First-principles data

compound; space group; system; method; remark; result
VSn2PtS8; Cm; sheet, 1 layer; HSE06+D3(BJ); -; maximum atom-resolved spin moment 1.121 μ_B
AuSnSb2; I-42d, no. 122; -; DFT-r2SCAN; -; cell volume per atom 32.4 Å3/atom
NbMnCoGa; F-43m, no. 216; (110) slab, 8.3 Å slab; DFT-PBEsol; -; surface energy γ 2.32 J/m²
MgSc2In; Fm-3m, no. 225; -; HISS; -; DOS within ~0.4 eV of E_F 0.574 states/eV per atom
W2Nb2V3CrC6; Pm; -; DFT-HSE06; -; heat of formation -0.30 eV per atom
Mg2MoPd9; P4/mmm, no. 123; Cd_Mg defect, site fraction 1/8; PET-OMat-S (machine-learned potential); -; energy of substitution 0.90 eV
stannite CZTS; -; Nb_Cu defect, site fraction 1/10; DFT-HSE06; doubtful: the moment doesn't fit the electron count, so bands are partly filled on this k-mesh; "computed largest gap near E_F 0.312 eV; computed occupied-unoccupied gap 0.000 eV; net spin magnetic moment per cell 0.750 μ_B; maximum atom-resolved spin moment 0.834 μ_B"
Cs2TcBr6; Fm-3m, no. 225; (110) slab, 14.8 Å slab; MACE-MPA-0 (machine-learned potential); -; surface energy γ 0.07 J/m²
VZn2CdGa3; C2/m, no. 12; -; PET-MAD-S 1.6 (machine-learned potential); doubtful: the cell and its end members may not have kept one structure; E_mix (ref. VZn3Ga3 and VCd3Ga3, both R-3m) 18.52 meV atom⁻¹
ordered ScSBr0.5I0.5; Pmm2, no. 25; -; DFT (LDA); doubtful; electron effective mass m* 0.81 m0
PdGaF6; P-1, no. 2; neutral V_F defect (site 2 of 3), simulation box of 32 atoms; DFT-HSE06; -; DOS within ~0.4 eV of E_F 0.299 states/eV per atom
silver aluminum sulfide; P3m1, no. 156; Co_Ag defect, 11.1% Co substitution; DFT (LDA); -; computed occupied-unoccupied gap 0.126 eV